Calculations on MgNi₆Si₆ (#191) (after r2SCAN structural relaxation) with LAK yield a Sharvin conductance per unit area through the (0001) plane of 0.701 ×10¹⁵ S/m², a Sharvin conductance per unit area through the (10-10) plane of 0.346 ×10¹⁵ S/m², a Sharvin conductance per unit area through the (11-20) plane of 0.350 ×10¹⁵ S/m² and a Sharvin conductance per unit area through the (10-11) plane of 0.486 ×10¹⁵ S/m².
With r2SCAN+rVV10//rev-vdW-DF2, we obtain for MoCl₅* + H* → MoCl₄* + HCl* on Si-terminated tetragonal MoSi₂(112) (remark: the same calculation in rev-vdW-DF2 missed its lab check; only an estimate, as no saddle converged) an E_act vs. separately adsorbed reactants of 2.03 eV.